Relaxed structures from a DFT study of the C40 NbSi2(0001) / 7 atomic planes of N-terminated rock-salt TiN(111) / C40 NbSi2(0001) junction

They can include metastable forms and reference structures, such as a clean host or a free molecule. Learned potentials proposed many of the starting structures, and made any amorphous part.

One of the parted halves (15 Nb and 30 Si atoms), relaxed in r2SCAN with the first 18 atoms held:
45
Lattice="8.1753 0 0 -4.0877 7.08 0 0 0 42" pbc="T T F"
Nb 4.088 0 6.5
Si 6.783 0.052 6.5
Si 5.48 2.308 6.5
Nb 0 2.36 6.5
Si 2.695 2.412 6.5
Si 1.393 4.668 6.5
Nb 4.088 4.72 6.5
Si -1.393 4.772 6.5
Si -2.695 7.028 6.5
Nb 2.044 1.18 8.707
Si 4.829 1.18 8.707
Si 7.434 1.18 8.707
Nb -2.044 3.54 8.707
Si 0.742 3.54 8.707
Si 3.346 3.54 8.707
Si -3.346 5.9 8.707
Si -0.742 5.9 8.707
Nb 2.044 5.9 8.707
Nb 0.001 0.001 10.922
Si 5.486 0.048 10.911
Si 6.778 2.313 10.912
Si 1.398 2.408 10.911
Nb 4.088 2.36 10.922
Nb 0 4.72 10.923
Si 2.691 4.673 10.911
Si -2.69 4.768 10.911
Si -1.396 7.033 10.911
Nb 4.089 0 13.092
Nb 0 2.362 13.092
Si 2.682 2.408 13.15
Nb 4.088 4.722 13.094
Si -2.679 7.035 13.149
Si 6.77 0.048 13.151
Si 5.495 2.314 13.152
Si 1.408 4.675 13.151
Si -1.407 4.768 13.15
Nb 2.045 1.181 15.297
Nb -2.045 3.544 15.298
Nb 2.045 5.901 15.297
Si -0.642 1.196 15.367
Si 4.727 1.17 15.368
Si 0.647 3.528 15.365
Si 3.447 3.547 15.366
Si -0.646 5.91 15.362
Si 4.732 5.898 15.362

One of the parted halves (28 N, 15 Nb, 30 Si and 21 Ti atoms), relaxed in r2SCAN with the first 18 atoms held:
94
Lattice="8.1753 0 0 -4.0877 7.08 0 0 0 42" pbc="T T F"
Si 4.734 1.129 32.386
Si -0.656 1.234 32.386
Nb 2.039 1.181 32.386
Si 0.646 3.489 32.386
Nb 6.126 3.541 32.386
Si 3.431 3.594 32.386
Si 4.734 5.849 32.386
Nb 2.039 5.901 32.386
Si -0.656 5.954 32.386
Si 3.431 1.129 34.593
Si 0.646 1.234 34.593
Nb 6.126 1.181 34.593
Si -0.656 3.489 34.593
Nb 2.039 3.541 34.593
Si 4.734 3.594 34.593
Si 3.431 5.849 34.593
Nb -2.049 5.901 34.593
Si 0.646 5.954 34.593
N 0.28 0.857 17.179
N 5.541 1.87 17.191
N 2.62 2.88 17.183
N -0.302 3.892 17.183
N 4.958 4.9 17.184
N 2.034 5.912 17.183
N -0.883 6.924 17.181
Ti 6.703 0.516 17.878
Ti 3.791 1.528 17.87
Ti 0.867 2.546 17.864
Ti -2.048 3.555 17.884
Ti 3.206 4.567 17.87
Ti 0.286 5.576 17.882
Ti -2.636 6.59 17.859
N 4.95 0.179 19.413
N 2.033 1.19 19.421
N -0.875 2.209 19.422
N 4.363 3.22 19.424
N 1.449 4.226 19.419
N -1.464 5.232 19.423
N 3.789 6.259 19.416
Ti 0.284 0.859 20.462
Ti 2.654 2.928 20.481
Ti -0.29 3.857 20.524
Ti 4.989 4.931 20.52
Ti 2.04 5.908 20.534
Ti -0.868 6.936 20.488
Ti 5.521 1.851 20.557
N 6.716 0.528 21.731
N 3.787 1.523 21.725
N 0.866 2.548 21.726
N 3.204 4.55 21.729
N 0.273 5.588 21.738
N -2.642 6.583 21.717
N -2.048 3.555 21.761
Ti 2.032 1.193 22.858
Ti 4.348 3.242 22.945
Ti 3.759 6.272 22.94
Ti 4.961 0.182 23.01
Ti -0.923 2.18 22.989
Ti 1.465 4.233 23.016
Ti -1.451 5.226 22.973
N 2.038 5.909 23.842
N 0.291 0.929 24.089
N 5.456 1.856 24.112
N 2.688 2.874 24.124
N -0.307 3.811 24.073
N 5.046 4.975 24.094
N -0.988 6.877 24.114
Nb 6.11 3.49 25.556
Si -0.497 1.089 25.739
Nb 2.058 1.255 25.659
Si 0.52 3.65 25.746
Si 4.624 5.697 25.726
Si -0.56 6.131 25.729
Si 4.783 1.265 25.773
Si 3.347 3.485 25.755
Nb 2.032 5.912 25.904
Si 0.681 1.235 27.949
Si -0.699 3.499 27.938
Nb -2.053 5.897 27.895
Si 3.418 1.127 27.985
Nb 6.147 1.176 27.965
Nb 2.02 3.544 27.975
Si 4.754 3.588 27.965
Si 3.417 5.839 28.046
Si 0.646 5.962 28.05
Nb 0.002 0.005 30.186
Si 5.384 0.02 30.187
Si -1.308 2.356 30.178
Si 1.295 2.37 30.185
Nb 4.082 2.361 30.191
Nb -0.016 4.717 30.192
Si 2.78 4.705 30.189
Si 5.392 4.727 30.159
Si -1.319 7.069 30.162
